First-principles data

| Crystal | Symmetry | Case | Theory | Result |
|---|---|---|---|---|
| SSe7Sn3Ti | P3m1, No. 156 | - | HSE06+D3 | calculated energy band gap 0.8 eV |
| La2Sn2Ge (lanthanum tin germanide) | Cmcm, No. 63 | - | PBEsol | N(E) within ~0.2 eV of E_F 0.732 states/eV per atom |
| CdB2O4 | I4/m | -3.6% uniaxial strain along [001], other dimensions held | GLLB-SC | calculated smallest direct gap 5.664 eV |
| Hf-Pd-Ga compound HfPdGa | P-62m, No. 189 | - | HSE06 | ΔH_f -0.8 eV/atom |